Computed values

Crystal & Symmetry & Case & Method & Remark & Result & observed \\
\hline
Sr2CdO3 & I4/mmm & at 8 GPa & r2SCAN & without LO-TO splitting & top zone-centre optical mode 518 cm⁻¹ & - \\
SrPtSb2 & Cmmm & - & r2SCAN & - & formation enthalpy -0.83 eV/atom & - \\
NaLi3B2F10 & C2/m & +0.5% (001) biaxial strain & mBJ & - & theoretical E_gap 12.27 eV & - \\
Mg4TaNbN6 & Cm & at 5 GPa & HSE06 & - & theoretical minimum direct band gap 2.853 eV & - \\
SrHgAsI & R-3m & - & vdW-DF3-opt1 & without LO-TO splitting & top zone-centre optical mode 163 cm⁻¹ & - \\
GaSbSSe3 & P1 & - & HSE06 & - & incompressibility 15 GPa & - \\
Rh2PtCuAl4 & R-3m & - & PBEsol & - & formation enthalpy -0.83 eV/atom & - \\
PtCuAgZn & P4mm & - & HSE06 & - & formation enthalpy -0.23 eV/atom & - \\
body-centered cubic sodium & - & -0.75% (111) biaxial strain & rVV10 & - & theoretical E_gap 0.00 eV & unstrained Na (bcc, Im-3m): band gap = 0 eV (a metal, no gap) \\
Rb2NaCaF6 & Fm-3m & at 6 gigapascals & r2SCAN & - & volume per atom 15.4 Å³ per atom & - \\
Lu2PdZnO6 & R-3 & - & r²SCAN+rVV10 & - & theoretical E_gap 2.00 eV & - \\
MgHg2Zn2S5 & R3m & - & HSE06 & - & theoretical minimum direct band gap 1.699 eV & - \\